Computed values

NpAsTe in No. 129 was studied in BEEF-vdW, where its atomic volume equals 26.1 Å^3/atom. Within r²SCAN, Ta2Zn in No. 69 is found to have an atomic volume of 16.8 Å^3/atom. Mo2O2ICl7 in No. 1 ((100) biaxial strain, ε = -0.75%) was studied in r2SCAN+rVV10, where its atomic volume equals 23.9 Å^3/atom. Within r²SCAN, BaAgPS4 in No. 82 (remark: doubtful: it relaxed to a cell whose proportions differ from the given one's by over 8%) is found to have an atomic volume of 29.0 Å^3/atom.